First-principles data

DFT-LDA predicts that neutral interstitial O in MoSi2-type CuHf2 (supercell of 27 atoms) has a largest shift of a host atom of 0.320 Å.
DFT (PBE) gives neutral interstitial Cu in zinc-blende aluminium arsenide (supercell of 54 atoms) a largest shift of a host atom of 0.081 Å.